Computed values

According to ωB97M-V//r2SCAN+rVV10, the reaction O-H* + Si(OEt)4 → O-Si(OEt)3* + EtOH (first ligand exchange) on amorphous SiO₂ surface with an OH density of 4.1 nm⁻² (1.45 nm² cell) (remark: r2SCAN+rVV10 missed its lab check on barriers; one patch of a glass that a learned potential made) has an activation barrier (from the adsorbed state) of 1.47 eV, a transition-state energy (relative to the separated reactants) of -0.08 eV and a reverse barrier (from the adsorbed products) of 1.45 eV.
According to HSE06-D3(BJ)//r2SCAN+rVV10, the reaction BuSH → SBu* + H* (by S-H scission, opening one of the surface's Si-Si bonds; BuSH = butanethiol) on H-terminated Si(110) (one H per top-layer Si atom) (1.25 nm² cell) (remark: r2SCAN+rVV10 missed its lab check on barriers) has an activation barrier (from the adsorbed state) of 1.60 eV and a transition-state energy (relative to the separated reactants) of 1.13 eV.